Calculated properties

HSE03 run on SnPt2STe2Se3 (space group Cm, monoclinic) (remark: doubtful: it includes the strain energy of another functional's geometry) finished: ΔE_mix vs. Cm SnPt2SSe5 and Cm SnPt2STe5 = -4.273 meV/atom
HSE03 run on SnPt2STe4Se (space group Cm, monoclinic) (remark: doubtful: it includes the strain energy of another functional's geometry) finished: ΔE_mix vs. Cm SnPt2SSe5 and Cm SnPt2STe5 = -6.042 meV/atom